Calculated properties

| Formula | Case | Method | Remark | q_Bader(Cl, reacting atom) at the TS [e] |
|---|---|---|---|---|
| Ru(10-10) + 6.5 Cl nm⁻² (terrace) | etch step *RuCl3 + *Cl → RuCl4(g) (the Ru is an adatom, and takes Cl from the terrace), 0.92 nm² cell | r²SCAN+rVV10 | its electronic state is in doubt; r2SCAN+rVV10's magnetism here may be an artefact | -0.46 |